First-principles data

## Be2GeTiP4 (I-4, #82), lattice fixed to that of Be2GeSiP4
LAK results
theoretical bandgap: 1.12 eV

## scandium oxysulfide (Sc2O2S) (C2/c, #15)
GGA-PBEsol results
remark: without LO-TO splitting
highest phonon wavenumber at q = 0 (without LO–TO splitting): 610 cm-1